DFT results

compound; theory; remark; hafnium-nitrogen distance in the activated complex (bond being broken) [angstrom]; absolute value of the transition-state imaginary frequency, frozen slab [1/cm]; Q_ads^TS (Bader, net) [e]; ZPVE correction to the forward barrier height [eV]
surface reaction Hf(NH)I_ads → HfI_ads + NH_ads at the Hf/N-terminated (100) surface of HfN; rev-vdW-DF2; the saddle is mainly another motion than the bond's breaking; 3.80; 13; -0.94; 0.00